monoclinic Zn4HgSeTe4 (Cm, No. 8), under 6 GPa pressure by GGA-PBEsol => hole mass (harmonic mean over directions) 0.356 m_e
C18H12N4 (P-1) by HSE06+D3 (remark: doubtful) => hole mass (harmonic mean over directions) 0.914 m_e
double perovskite ScNaCs2Cl6 (Fm-3m, No. 225) by PBEsol+SOC (remark: doubtful) => hole mass (harmonic mean over directions) 1.681 m_e
In2GaAlN4 (Imm2) by GGA-PBEsol => hole mass (harmonic mean over directions) 0.713 m_e
rhombohedral PtN2O2 (R-3m, No. 166) by revTPSS => hole mass (harmonic mean over directions) 3.185 m_e, median energy of the optical transitions 5.142 eV
trigonal Zn2Mg4Ba3Sb6 (P31m, No. 157), uniaxial [11-20] strain of -2.4%, laterally clamped by GGA-PBEsol => hole mass (harmonic mean over directions) 0.188 m_e, energy relative to the unstrained cell 4.449 meV/atom, uniaxial stress, positive in tension -1.954 GPa
urea phase IV (CH4N2O), under 0.5 GPa pressure by rVV10 => hole mass (harmonic mean over directions) 3.384 m_e
In2Ga3P5 (Cm), +2.4% uniaxial strain along [010], other dimensions held by GGA-PBEsol => hole mass (harmonic mean over directions) 0.182 m_e, energy relative to the unstrained cell 5.121 meV/atom, uniaxial stress, positive in tension 3.156 GPa
rhombohedral InBiS3 (R3m, No. 160), lattice fixed to that of BiInSe3 by HSE06+D3 (remark: doubtful) => hole mass (harmonic mean over directions) 1.086 m_e
orthorhombic Au2BaSiSe4 (I222, No. 23) by BLYP => hole mass (harmonic mean over directions) 0.528 m_e
CdBiAsO5 (P-1) by DFT-LDA (remark: doubtful) => hole mass (harmonic mean over directions) 2.658 m_e
monoclinic C10H10F6IN2P (C2/m, No. 12) by r²SCAN+rVV10+SOC => hole mass (harmonic mean over directions) 1.936 m_e
trigonal Pt2ZrS4Se2 (P3m1, No. 156) by DFT-LDA (remark: doubtful: the gap is so narrow that the bands may be inverted) => hole mass (harmonic mean over directions) 1.046 m_e
trigonal Zn3Mg3Se4Te2 (P3m1, No. 156) by r²SCAN => hole mass (harmonic mean over directions) 0.340 m_e
rock-salt CsF (Fm-3m) by GGA-PBEsol => hole mass (harmonic mean over directions) 1.812 m_e
hexagonal SnC (P6_3mc, No. 186), [11-20] axis strained uniaxially by +1.6% by r²SCAN => hole mass (harmonic mean over directions) 0.222 m_e, energy relative to the unstrained cell 2.947 meV/atom, uniaxial stress, positive in tension 3.752 GPa